Simulation summary

Calculations on the VMoO₅ (001) surface (space group P4/n) (top layer O, then V and 4 O, from the bulk band edges) with r2SCAN+rVV10 yield a conduction band minimum below the vacuum level of 5.69 eV.

Calculations on the (101) surface of Ca7NbSi2N9 (space group P21/m) (ending in N over Ca, from the bulk band edges) with HSE06 yield a conduction band minimum below the vacuum level of 0.94 eV.